| Crystal | Symmetry | Functional | Result |
|---|---|---|---|
| MgNaRbCl₄ | No. 11 | r²SCAN+rVV10 shifted to the HSE06 gap | refractive index for 589 nm light polarised parallel to the b-axis 1.59; refractive index n along [100] at λ = 589 nm 1.60; refractive index n for 589 nm light polarised normal to (001) 1.60 |
| MgSb | Pbca | r²SCAN+rVV10 shifted to the HSE06 gap | refractive index n along [100] at λ = 589 nm 5.61; refractive index for 589 nm light polarised parallel to the b-axis 4.47; refractive index along the c axis at 589 nm 4.66 |
| scheelite-type PrAsO₄ | - | r²SCAN shifted to the HSE06 gap | ordinary refractive index at 589 nm 1.90; refractive index along the c axis at 589 nm 1.88 |
| TmTbK₂S₄ | No. 10 | r²SCAN+rVV10 shifted to the HSE06 gap | refractive index n for 589 nm light polarised normal to (001) 2.17; refractive index for 589 nm light polarised parallel to the b-axis 2.30; refractive index n along [100] at λ = 589 nm 2.30 |
| C₁₄H₆K₂O₁₈Tb₂ | No. 2 | r²SCAN+rVV10 shifted to the HSE06 gap | RI at 589 nm (vibration direction 37° from a) 1.63; index of refraction at 20° to the b-axis for a wavelength of 589 nm 1.72; refractive index at 589 nm at 53° to the c axis 1.84 |
| Hf₂N₂Se | No. 164 | r²SCAN shifted to the HSE06 gap | ordinary refractive index at 589 nm 2.97; refractive index along the c axis at 589 nm 3.08 |
| Ag₃BO₃ | No. 167 | r²SCAN shifted to the HSE06 gap | ordinary refractive index at 589 nm 2.28; refractive index along the c axis at 589 nm 2.15 |
| RbSr(BH4)3 | Pna21 | r²SCAN shifted to the HSE06 gap | refractive index n along [100] at λ = 589 nm 1.59; refractive index for 589 nm light polarised parallel to the b-axis 1.60; refractive index along the c axis at 589 nm 1.59 |
| Ba₅B₃O₉F | No. 62 | r²SCAN shifted to the HSE06 gap | refractive index n along [100] at λ = 589 nm 1.74; refractive index for 589 nm light polarised parallel to the b-axis 1.74; refractive index along the c axis at 589 nm 1.75 |
| ordered SnSe₁.₅S₀.₅ | No. 31 | r²SCAN+rVV10 shifted to the HSE06 gap | refractive index n along [100] at λ = 589 nm 3.41; refractive index for 589 nm light polarised parallel to the b-axis 3.43; refractive index along the c axis at 589 nm 3.61 |
| Bi₂TeSeBr₂ | No. 156 | r²SCAN+rVV10 shifted to the HSE06 gap | ordinary refractive index at 589 nm 3.66; refractive index along the c axis at 589 nm 3.23 |
| Ca3PbCl8 | R-3m | r²SCAN shifted to the HSE06 gap + SOC | ordinary refractive index at 589 nm 1.86; refractive index along the c axis at 589 nm 1.78 |
| ZrMgY₂O₆ | No. 14 | r²SCAN shifted to the HSE06 gap | refractive index at 589 nm at 17° to the c axis 1.96; refractive index for 589 nm light polarised parallel to the b-axis 2.00; RI at 589 nm (vibration direction 16° from a) 2.02 |
| MnTlNaBr₄ | No. 11 | r²SCAN+U+rVV10 shifted to the HSE06 gap | refractive index for 589 nm light polarised parallel to the b-axis 1.92; RI at 589 nm (vibration direction 7° from a) 1.96; n(589 nm) nearly ⊥ ab 2.02 |
| RbPmMo2O8 | P-3m1 | r²SCAN shifted to the HSE06 gap | ordinary refractive index at 589 nm 1.79; refractive index along the c axis at 589 nm 1.84 |
| TlYAs₂O₈ | No. 119 | r²SCAN shifted to the HSE06 gap | ordinary refractive index at 589 nm 1.94; refractive index along the c axis at 589 nm 2.02 |